{"formula": "Sn4S5Se2Te", "sg": "P3m1", "xc": "r2SCAN+D3(BJ)", "energy of formation [eV per atom]": -0.5}
{"formula": "ordered Ga0.75Al0.25N", "sg": "P3m1", "xc": "LDA", "hole mass (harmonic mean over directions) [m_e]": 0.637}
{"formula": "ZrTaCSn", "sg": "P3m1", "case": "P3m1 order with 33% unlike pairs", "xc": "MACE-MPA-0 (machine-learned potential)", "bulk modulus [GPa]": 162}
{"formula": "NpIn3", "sg": "Pm-3m", "xc": "PBEsol", "density [g/cm³]": 10.22, "mean distance to the nearest neighbour [Å]": 3.221, "lattice constant a [Å]": 4.555, "mean distance from the In site to its 12 nearest neighbours [Å]": 3.221}